Computed values

crystal; case; theory; remark; ⟨d_NN⟩ around Ta [Å]; Ta offset from the regular lattice position [Å]; mean NN distance d_NN of the replaced atom (undoped host) [Å]
MoS2 (2H polytype, P63/mmc) containing 5.8×10²⁰ Ta atoms per cm³ on 3.12% of its Mo lattice sites; bulk layered crystal, periodic array of neutral dopants, at the undoped r2SCAN+rVV10 lattice, site symmetry -6m2; r²SCAN+rVV10; not checked against measurements; 2.438; 0.00; 2.405